Calculated properties

Crystal & Symmetry & Functional & Result \\
\hline
CdHgZn4Se2Te4 & C2 & DFT-HSE06 & average distance from Hg to its 4 nearest neighbors 2.748 angstrom; average distance from Cd to its 4 nearest neighbors 2.736 angstrom \\
CdHgZn₄S₂Te₄ & C222 & DFT-HSE06 & average distance from Hg to its 4 nearest neighbors 2.797 angstrom \\